Computed values

amorphous InGaZnO4, O atom (bonded to 2 In and 1 Ga; 2.86 Å from the defect) at interstitial H (charge +1; as a hydroxyl; nearest metals Zn at 2.5 Å, Ga at 2.5 Å, In at 2.6 Å, In at 3.4 Å and In at 3.4 Å); HSE06 on r2SCAN geometries (remark: such values missed their lab check; a learned potential made the glass); C_Q (e²qQ/h) of ¹⁷O: 4.06 MHz
amorphous In-Ga oxide (In:Ga = 2:1), O atom (bonded to 3 In and 1 Ga; 2.44 Å from the defect) at an O vacancy (charge 0; the missing O was bonded to 3 In and 1 Ga; nearest metals In at 1.7 Å, In at 2.0 Å, Ga at 2.2 Å, In at 2.7 Å and Ga at 3.3 Å); r2SCAN (remark: such values missed their lab check; a learned potential made the glass; includes a lasting rearrangement of the glass); C_Q (e²qQ/h) of ¹⁷O: -3.09 MHz; quadrupolar asymmetry: 0.88